{"formula": "rhombohedral Al₂O₃(112̄3) grown on cubic BN(100)", "xc": "r2SCAN+rVV10 with HSE06 band edges", "hole barrier from Al₂O₃ into BN [eV]": -3.13, "electron barrier from BN into Al₂O₃ [eV]": -0.722}
{"formula": "Ca₃WO₆(101̄) grown on SrF₂(110)", "xc": "r2SCAN+rVV10 with HSE06 band edges", "hole barrier from Ca₃WO₆ into SrF₂ [eV]": 2.37, "electron barrier from SrF₂ into Ca₃WO₆ [eV]": -2.09}
{"formula": "Pbca PdS2(001) on Fd-3m Ge(110), fit 2", "xc": "r2SCAN+rVV10 with HSE06 band edges", "hole barrier from PdS₂ into Ge [eV]": -0.370, "electron barrier from Ge into PdS₂ [eV]": -0.135}
{"formula": "InGaN₂(100) [wurtzite (11-20)] grown on Ge(100)", "xc": "r2SCAN+rVV10 with HSE06 band edges", "hole barrier from InGaN₂ into Ge [eV]": -1.74, "electron barrier from Ge into InGaN₂ [eV]": -0.820}
{"formula": "Ta₃N₅(001) grown on BaMoO₄(101), coincidence cell 2", "xc": "r2SCAN+rVV10 with HSE06 band edges", "hole barrier from Ta₃N₅ into BaMoO₄ [eV]": 2.93, "electron barrier from BaMoO₄ into Ta₃N₅ [eV]": -0.361}
{"formula": "cubic BN(110) grown on cubic C(111), coincidence cell 3", "xc": "r2SCAN+rVV10 with HSE06 band edges", "hole barrier from BN into C [eV]": -1.48, "electron barrier from C into BN [eV]": -0.993}
{"formula": "Fm-3m CaO(100) on C2/m MgMoO4(110)", "xc": "r2SCAN+rVV10 with HSE06 band edges", "hole barrier from CaO into MgMoO₄ [eV]": 1.53, "electron barrier from MgMoO₄ into CaO [eV]": 1.73}
{"formula": "NaHoS₂(0001) grown on GaAs(111)B, coincidence cell 2", "xc": "r2SCAN+rVV10 with HSE06 band edges", "remark": "4f levels left out", "hole barrier from NaHoS₂ into GaAs [eV]": -1.70, "electron barrier from GaAs into NaHoS₂ [eV]": 0.101}
{"formula": "InAs(100) grown on Ge(100)", "xc": "r2SCAN+rVV10 with HSE06 band edges", "hole barrier from InAs into Ge [eV]": -0.912, "electron barrier from Ge into InAs [eV]": -1.29, "measured": "the interface of Ge with InAs: valence band offset = 0.33 eV (Ge's edge is the higher, (110) face, amorphous Ge on InAs(110), photoemission)"}
{"formula": "MgSiN₂(010) grown on GaF₃(011̄2)", "xc": "r2SCAN+rVV10 with HSE06 band edges", "hole barrier from MgSiN₂ into GaF₃ [eV]": 4.33, "electron barrier from GaF₃ into MgSiN₂ [eV]": 2.15}
{"formula": "SnO₂(100) grown on As₂Te₃(001)", "xc": "r2SCAN+rVV10 with HSE06 band edges", "hole barrier from SnO₂ into As₂Te₃ [eV]": -3.26, "electron barrier from As₂Te₃ into SnO₂ [eV]": -1.07}
{"formula": "RbLaO₂(101̄4) grown on Si(110), coincidence cell 2", "xc": "r2SCAN+rVV10 with HSE06 band edges", "hole barrier from RbLaO₂ into Si [eV]": -1.31, "electron barrier from Si into RbLaO₂ [eV]": 2.32}
{"formula": "Mg₃Sb₂(101̄1) grown on TiO₂(101) (P4₂/mnm)", "xc": "r2SCAN+rVV10 with HSE06 band edges", "hole barrier from Mg₃Sb₂ into TiO₂ [eV]": 3.18, "electron barrier from TiO₂ into Mg₃Sb₂ [eV]": 0.326}
{"formula": "RuSb₂(010) grown on ScAl₃C₃(101̄2), coincidence cell 2", "xc": "r2SCAN+rVV10 with HSE06 band edges", "hole barrier from RuSb₂ into ScAl₃C₃ [eV]": 0.260, "electron barrier from ScAl₃C₃ into RuSb₂ [eV]": 0.0521}
{"formula": "cubic CdSe(100) grown on ZnIn₂Te₄(100)", "xc": "r2SCAN+rVV10 with HSE06 band edges", "hole barrier from CdSe into ZnIn₂Te₄ [eV]": -0.754, "electron barrier from ZnIn₂Te₄ into CdSe [eV]": -0.810}
{"formula": "BAs(110) grown on PbClF(001), coincidence cell 2", "xc": "r2SCAN+rVV10 with HSE06 band edges", "hole barrier from BAs into PbClF [eV]": 2.57, "electron barrier from PbClF into BAs [eV]": 0.0364}